Crystal & Theory & Ge-Cl distance (new bond in the second product) [Å] & Ge-Cl Mayer bond order (new bond in the second product) & Hirshfeld charge on the Ge in the second product [e] \\
\hline
gas-phase ligand-exchange reaction GeCl$_{4}$ + GeH$_{4}$ → GeHCl$_{3}$ + GeH$_{3}$Cl & ωB97X-D3(BJ) & 2.15 & 1.01 & 0.33 \\